{"compound": "AlN₆Sc₂Y₃", "space_group": "Cm, no. 8", "method": "GGA-PBE", "remark": "doubtful: the gap is so narrow that the bands may be inverted", "hole eff. mass (directional harmonic avg.) [m_0]": 0.443}
{"compound": "HgSeTe₂Zn₂", "space_group": "I4̄m2, no. 119", "system": "on the lattice of Cd2HgSeTe2", "method": "MACE-MPA-0 (machine-learned potential)", "polycrystalline shear modulus in the Voigt-Reuss-Hill approximation [GPa]": 15.56, "E_VRH [GPa]": 38.33, "C11 [GPa]": 48.84, "C12 [GPa]": 7.78, "C13 [GPa]": 15.55, "C33 [GPa]": 39.00}